First-principles data

With r2SCAN, we obtain for rocksalt PbSe(001) (15.4-Å-thick slab) (remark: doubtful: it includes the strain energy of another functional's geometry) a γ_surf of 0.24 J m-2.
Calculations on orthorhombic cesium lead oxide Cs2PbO3 [Cmc21, #36] with HSE06@PBE yield a calculated largest spacing between adjacent energy levels near the Fermi level of 2.954 eV and a calculated electronic gap between occupied and empty levels of 2.954 eV.